Q: What does binary-encounter-Bethe (BEB) theory on Hartree-Fock orbitals with an ωB97M-V threshold give for gaseous Pt(CO)3(PMe3) (name: tricarbonyl(trimethylphosphine)platinum) (remark: not checked against measurements)?
A: The total electron-impact ionization cross section at 8 eV is 0.0619 Å², the total electron-impact ionization cross section at 10 eV is 0.619 Å², the total electron-impact ionization cross section at 12 eV is 1.47 Å², the total electron-impact ionization cross section at 15 eV is 3.19 Å², the total electron-impact ionization cross section at 20 eV is 7.60 Å² and the total electron-impact ionization cross section at 30 eV is 15.6 Å².

Task: estimate the binary-encounter-Bethe (BEB) theory on G0W0 levels//ωB97X-D3(BJ) result for gaseous ZrI2 (name: zirconium diiodide) (remark: not checked against measurements).
Answer: total electron-impact ionization cross section at 8 eV 0.0759 Å², total electron-impact ionization cross section at 10 eV 0.612 Å², total electron-impact ionization cross section at 12 eV 2.95 Å², total electron-impact ionization cross section at 15 eV 6.56 Å², total electron-impact ionization cross section at 20 eV 10.7 Å² and total electron-impact ionization cross section at 30 eV 15.1 Å²

Task: estimate the binary-encounter-Bethe (BEB) theory on Hartree-Fock orbitals with an ωB97M-V threshold result for gaseous Mn(MeCp)(CO)3 (name: tricarbonyl(methylcyclopentadienyl)manganese) (remark: not checked against measurements; its ionization threshold is unsure).
Answer: total electron-impact ionization cross section at 8 eV 0.0520 Å² and total electron-impact ionization cross section at 10 eV 0.662 Å²

Task: estimate the binary-encounter-Bethe (BEB) theory on Hartree-Fock orbitals with an ωB97M-V threshold result for gaseous Cr(CO)4(SMe2) (name: tetracarbonyl(dimethyl sulfide)chromium) (remark: not checked against measurements; its ionization threshold is unsure).
Answer: total electron-impact ionization cross section at 8 eV 0.237 Å², total electron-impact ionization cross section at 10 eV 0.916 Å², total electron-impact ionization cross section at 12 eV 1.71 Å², total electron-impact ionization cross section at 15 eV 3.00 Å², total electron-impact ionization cross section at 20 eV 6.71 Å² and total electron-impact ionization cross section at 30 eV 13.9 Å²

Q: What does binary-encounter-Bethe (BEB) theory on G0W0 levels//ωB97X-D3(BJ) give for gaseous AlCpCl (name: chloro(cyclopentadienyl)aluminium) (remark: not checked against measurements)?
A: The total electron-impact ionization cross section at 8 eV is 0.131 Å², the total electron-impact ionization cross section at 10 eV is 0.618 Å², the total electron-impact ionization cross section at 12 eV is 1.72 Å², the total electron-impact ionization cross section at 15 eV is 4.02 Å², the total electron-impact ionization cross section at 20 eV is 8.18 Å² and the total electron-impact ionization cross section at 30 eV is 13.8 Å².